Calculated properties

| compound | space group | theory | remark | result |
|---|---|---|---|---|
| tetragonal MoPd9Ta2 | P4/mmm | SevenNet-l3i5 (machine-learned potential) | - | lowest optical phonon at the zone centre (negative if imaginary) -43.93 cm⁻¹ |
| InHf5N4 | C2/m | PET-OMat-S (machine-learned potential) | - | lowest optical phonon at the zone centre (negative if imaginary) 88.37 cm⁻¹ |
| hexagonal S2TlYb | P63/mmc | PBEsol | - | lowest optical phonon at the zone centre (negative if imaginary) 35.41 cm⁻¹; mean electronic relative permittivity 7.757; long-wavelength refractive index (mean over directions) 2.785; birefringence (extraordinary less ordinary index) 0.153 |
| hexagonal AgCa2LiP2 | P-6m2 | PBEsol | - | lowest optical phonon at the zone centre (negative if imaginary) 29.46 cm⁻¹ |
| AgAuNiSn | P3m1 | HSEsol | - | lowest optical phonon at the zone centre (negative if imaginary) 53.79 cm⁻¹ |
| tetragonal NaO4SbTl2 | I-4 | GAM | - | lowest optical phonon at the zone centre (negative if imaginary) -25.47 cm⁻¹; mean electronic relative permittivity 4.213; long-wavelength refractive index (mean over directions) 2.053 |
| orthorhombic BiIn2Sr2 | Cmmm | PBEsol | - | lowest optical phonon at the zone centre (negative if imaginary) 39.10 cm⁻¹ |
| tetragonal Ir3Ni2 | I4/mmm | PET-OMat-S (machine-learned potential) | - | lowest optical phonon at the zone centre (negative if imaginary) 79.41 cm⁻¹ |
| monoclinic Co7Na4O16 | P21 | PET-OMat-S (machine-learned potential) | - | lowest optical phonon at the zone centre (negative if imaginary) 95.58 cm⁻¹ |
| cubic AuO6ScSr2 | Fm-3m | PBEsol | - | lowest optical phonon at the zone centre (negative if imaginary) -149.2 cm⁻¹; mean electronic relative permittivity 5.950; long-wavelength refractive index (mean over directions) 2.439; birefringence (extraordinary less ordinary index) 0.000 |
| NpSbS | P4/nmm | PBEsol | - | lowest optical phonon at the zone centre (negative if imaginary) 68.12 cm⁻¹ |
| orthorhombic As4BIn4P | Imm2 | GFN1-xTB (tight binding) | - | lowest optical phonon at the zone centre (negative if imaginary) -127.0 cm⁻¹ |
| triclinic C7H9NO2S | P1 | rVV10 | doubtful: the cell isn't fully relaxed | lowest optical phonon at the zone centre (negative if imaginary) 34.64 cm⁻¹ |
| monoclinic ordered Ca2IrCoAl0.5Ga0.5 | C2 | MACE-MPA-0 (machine-learned potential) | - | lowest optical phonon at the zone centre (negative if imaginary) 61.38 cm⁻¹ |
| tetragonal BrCl5Cs2Si | I4mm | PBEsol | - | lowest optical phonon at the zone centre (negative if imaginary) 48.39 cm⁻¹ |
| Hf2Ti2Cd2AlGa | Pmm2 | SevenNet-0 (machine-learned potential) | - | lowest optical phonon at the zone centre (negative if imaginary) 36.83 cm⁻¹ |